Computed values

r2SCAN meta-GGA run on β-Si3N4 (space group P63/m), C on Si's site next to Ti on Si's site, net spin 1 μB at charge +1 and 0 μB at charge 0, in a metastable form at charge 0 (remark: such values missed their lab check) finished: effective vibrational energy ħΩ of the charge +1 state along the +1/0 configuration coordinate = 54 meV, ΔE_rel at q = 0, initial geometry q = +1 = 0.87 eV, Huang–Rhys factor for lattice relaxation after the charge-state change +1 → 0, evaluated in charge state 0 = 13, effective vibrational energy ħΩ of the charge 0 state along the +1/0 configuration coordinate = 59 meV, emission FWHM at 0 K for electron capture in charge state +1 = 0.61 eV
DFT (PBEsol) run on amorphous SiO2 with 4.1 OH per nm², band of the symmetric C-H stretch of CH3 bonded to C (the lower in wavenumber of 2 such; one mode per cell) at the reacting site before the step (O)2Hf(NEtMe)2* + H2O → (O)2Hf(NEtMe)(OH)* + HNEtMe (earlier: Hf(NEtMe)4 binds at O-H and loses NEtMe as HNEtMe, then the grafted group loses NEtMe as HNEtMe to another O-H), 1.5 nm² cell (remark: not checked against measurements; one small patch, and a learned potential made the glass) finished: per-cell infrared absorption intensity for light polarized normal to the surface = 6.5 km/mol